DFT results

NbTe2 [P-6m2], -1% uniaxial strain along [1-100] | r2SCAN+D3(BJ) | average lateral strain 0.225 %
stannite-type CuMn2InSe4 [I-42m], +1% axial strain in the [110] direction | HSE06 | average lateral strain -0.341 %
In3N2Sb [P31m], -1% axial strain in the [0001] direction | r2SCAN | average lateral strain 0.300 %
Ti5In4Ga [P4/mmm], -3% uniaxial strain along [110] | r2SCAN | average lateral strain 1.050 %
Pt5S8Se2 [P-3m1], +2% axial strain in the [1-100] direction | HSE06+D3 | average lateral strain -1.178 %
HgMg2S2Te [P3m1], +1% axial strain in the [0001] direction | r2SCAN | average lateral strain -0.290 %
TiSnTaS6 [P3m1], +1% axial strain in the [11-20] direction | r2SCAN+D3(BJ) | average lateral strain -0.217 %
GeSi5 [P3m1], +1.2% axial strain in the [11-20] direction | r2SCAN | average lateral strain -0.211 %
stannite-type copper zinc tin sulphide, +2.25% axial strain in the [110] direction | HSE06 | average lateral strain -0.643 %
AgZnTe2 [I-42d], -1.5% axial strain in the [110] direction | r2SCAN | average lateral strain 0.671 %
Ti12Cu3Ni [I4/mmm], +2% axial strain in the [110] direction | r2SCAN | average lateral strain -0.709 %
TiSn2S3Se3 [R3], +2% axial strain in the [11-20] direction | HSE06+D3 | average lateral strain -0.566 %
ZnIn2GeO6 [R3], -0.8% axial strain in the [0001] direction | HSE06 | average lateral strain 0.135 %
Ba2AgSbO6 [I4/m], -2.4% axial strain in the [001] direction | HSE06 | average lateral strain 0.634 %
HfZr2S3Se3 [R3], -0.5% axial strain in the [11-20] direction | r2SCAN+D3(BJ) | average lateral strain 0.096 %
Mg2Ni3Si Laves phase, -1% axial strain in the [0001] direction | r2SCAN | average lateral strain 0.264 %